Computed values

orthorhombic Fr2TlTaO4 (Imm2), neutral V(Tl) defect, 32 atoms/cell
functional: LDA
net spin moment of the cell: 1 μB
largest spin moment on one atom: 0.279 μB

ε-MoO3, P(Mo) defect, 1 out of 8
functional: HSE06
theoretical widest gap near the Fermi level: 2.327 eV
theoretical gap between filled and empty levels: 2.327 eV
net spin moment of the cell: 1 μB
largest spin moment on one atom: 0.653 μB
experiment: undoped MoO3 (Pnma): band gap 2.9 eV

monoclinic Sn3SiSe5O3 (C2)
functional: LDA
remark: doubtful: it includes the strain energy of another functional's geometry
energy of mixing from Sn3SiO8 and Sn3SiSe8 in the C222 structure: 311.8 meV/atom

monoclinic BeZnS2 (11-20) surface (Cm), 3.6 Å thick film
functional: r²SCAN
surface energy: 0.39 J/m2

Pt (110) surface, 9.7 Å thick film
functional: PBEsol
theoretical band gap: 0.00 eV
experiment: bulk Pt (Fm-3m): band gap 0 eV (a metal, no gap)

monoclinic NiPtAg4Cu10 (Pm)
functional: r²SCAN
density: 10.37 g/cm³
mean distance to the nearest neighbour: 2.563 Å
lattice constant a: 4.592 Å
lattice constant b: 2.693 Å
lattice constant c: 17.15 Å
β of the conventional cell: 94.48 °

orthorhombic Zr3Ti3V4Si6 (Amm2), neutral vanadium interstitial, 32 atoms/cell
functional: PBEsol
density of states within about 0.4 eV of the Fermi level: 0.624 states/eV per atom

tetragonal Hg2Zn2Se3Te (P-4m2), Fe(Zn) defect, 1 out of 8
functional: PBEsol
net spin moment of the cell: 4.074 μB
largest spin moment on one atom: 3.224 μB

elpasolite Cs2NaSbCl6, neutral V(Cs) defect, 30 atoms/cell
functional: r²SCAN+D4
net spin moment of the cell: 1 μB
largest spin moment on one atom: 0.095 μB

tetragonal BaSrGa2Al2 (P4mm), neutral V(Ga) defect (site 1 of 2), 24 atoms/cell
functional: r²SCAN
density of states within about 0.4 eV of the Fermi level: 0.413 states/eV per atom

monoclinic Ti2TaW2Mo4 (100) surface (C2/m), 6.4 Å thick film
functional: PBEsol
theoretical band gap: 0.00 eV

tetragonal Fe4IrCoGe2 (P-4m2), As(Ge) defect, 1 out of 8
functional: r²SCAN
remark: doubtful
net spin moment of the cell: 45.34 μB

tetragonal Zr2Al3 (110) surface (P4/m), 4.7 Å thick film
functional: HSE12s
remark: doubtful: it includes the strain energy of another functional's geometry
surface energy: 2.17 J/m2

monoclinic Bi2Ti2O7 (C2/m)
functional: r²SCAN
hole mass (harmonic mean over directions): 1.688 m_e

rhombohedral InGa4P5 (R3m)
functional: PET-OMat-S (machine-learned potential)
bulk modulus: 71 GPa

hexagonal Nb4InGaB2 (P-6m2), neutral Ga(In) defect, 32 atoms/cell
functional: PBEsol
density of states within about 0.4 eV of the Fermi level: 0.324 states/eV per atom

SrCa4Mg (P4/mmm), (101) surface, 11.6 Å film
functional: HSE12s
theoretical band gap: 0.00 eV

monoclinic Cd3Zn2Te3Se2 (Cm)
functional: HSE06
shear modulus (Hill average): 18.66 GPa
Young's modulus (Hill average): 49.36 GPa
energy of mixing from Cd3Zn2Se5 and Cd3Zn2Te5 in the Cm structure: 15.23 meV/atom
Poisson's ratio (Hill average): 0.323
longitudinal speed of sound in a polycrystal: 3.573 km/s
transverse speed of sound in a polycrystal: 1.829 km/s

trigonal Cs2LiCrBr6 (P-3m1)
functional: r²SCAN
largest spin moment on one atom: 3.034 μB

monoclinic Ba3Ga2Si2 (C2/m), Ge(Si) defect, 1 out of 10
functional: r²SCAN
lattice constant a: 6.637 Å
lattice constant b: 19.78 Å
lattice constant c: 4.272 Å
mean distance from the doped site to its 2 nearest neighbours: 2.584 Å
change in volume per atom: 0.194 %

trigonal Hf2VCN2 (P3m1)
functional: r²SCAN
lattice constant a: 3.171 Å
lattice constant c: 7.531 Å
density: 11.35 g/cm³
mean distance to the nearest neighbour: 2.173 Å
shortest distance between two atoms: 2.121 Å

La6RhCo (R-3), Ru substituting for Rh, 1 in 4
functional: r²SCAN
lattice constant a: 6.862 Å
lattice constant c: 19.91 Å
mean distance from the doped site to its 6 nearest neighbours: 2.825 Å
change in volume per atom: -0.189 %

trigonal Pt3TeSSe4 (P3m1), Cl(Se) defect (site 4 of 4), 1 out of 16
functional: HSE06+D3(BJ)
remark: doubtful: it relaxed to a cell whose proportions differ from the given one's by over 8%
substitution energy: 0.89 eV

orthorhombic Cr2Co3Ni3 (Fmmm)
functional: r²SCAN
remark: doubtful: the cells may be in different spin or electronic states, so their differences needn't come from the stated change
magnetic moment: 0.98 μB/atom

rhombohedral BiRu2AlO6 (R3)
functional: LDA
density of states within about 0.4 eV of the Fermi level: 0.603 states/eV per atom
spin polarisation near the Fermi level: -32.66 %
largest spin moment on one atom: 0.744 μB

triclinic Ag3As2O8 (P-1), neutral Li(i) defect, 26 atoms/cell
functional: r²SCAN
density of states within about 0.4 eV of the Fermi level: 0.292 states/eV per atom

TaRh2Al, (110) slab, ≈10 Å thick, Al → Ga substitution at the outermost Al sites
functional: N12
work function: 4.26 eV

orthorhombic Ti4Al (100) surface (Imma), 6.6 Å thick film
functional: PBEsol
work function: 4.30 eV

triclinic Au5Ag2In6Sb2 (P1)
functional: r²SCAN+SOC
density of states within about 0.4 eV of the Fermi level: 0.303 states/eV per atom

MoGeSi (P4/mmm), (110) surface, 4.6 Å film
functional: r²SCAN
surface energy: 1.93 J/m2

orthorhombic Hf2ZrTiN2 (010) surface (Amm2), 11.2 Å thick film
functional: HSE06
theoretical band gap: 0.00 eV

NbMo2ReS8 (Pmm2), Se substituting for S (next to 1 Mo and 2 Re), 1 in 16
functional: rev-vdW-DF2
remark: doubtful: it includes the strain energy of another functional's geometry
substitution energy: 0.52 eV